First-principles data

orthorhombic LuHgSeBr in Cmcm | r²SCAN+D4 | electron effective mass 1.02 m_e
orthorhombic LiCaAs in Pnma | r2SCAN | electron effective mass 0.52 m_e
orthorhombic LiSi2N3 in Cmc21 | r2SCAN | electron effective mass 0.78 m_e
Ag2Hg7P8Br6 in C2/m | r2SCAN | electron effective mass 0.58 m_e
monoclinic Ba2Sn(BO3)2 in C2/m | r2SCAN | electron effective mass 0.89 m_e
InGeS in R-3m | r²SCAN+rVV10 | electron effective mass 0.10 m_e
rhombohedral lutetium tribromide in R-3 | r2SCAN | electron effective mass 1.55 m_e
orthorhombic Ag3P16I3 in Pmn21 | r2SCAN | electron effective mass 0.29 m_e
monoclinic TlFeSe2 in C2/m | r2SCAN | electron effective mass 4.08 m_e
tetragonal BaLaCrS4 in I4mm | r²SCAN+rVV10 | electron effective mass 0.52 m_e
rhombohedral SrZnGaP2 in R-3m | r2SCAN | electron effective mass 0.37 m_e
CdAlSbSe in Pmn21 | r²SCAN+rVV10 | electron effective mass 0.12 m_e